Computed values

Ir(111), with a quarter layer of O in fcc hollows (2×2), N atom (in C3H9AlN; bonded to 3 C and Al) of reacted AlH3(NMe3) (split into C3H11AlN (on Ir and O) and H (on Ir)), coverage 0.98 per nm²; PBEsol ΔSCF on r²SCAN+rVV10 geometries (remark: not checked against measurements; other products may be lower; the hole is probably overscreened in this small cell); core-level N 1s binding-energy shift (relative to N bonded to 3 C and Al in gaseous AlH3(NMe3), after adding the adsorbate-free surface's work function) 0.72 eV
clean (-111) face of ZrO2 in the monoclinic phase, C atom (bonded to 3 H and N; one of 4 alike) of intact adsorbed Hf(NEtMe)4, adsorbate coverage of 0.75 per nm²; HSE06 ΔSCF on r²SCAN+rVV10 geometries (remark: not checked against measurements); core-level C 1s binding-energy shift (relative to C bonded to 3 H and N in gaseous Hf(NEtMe)4, a mean over 4 such atoms) -0.82 eV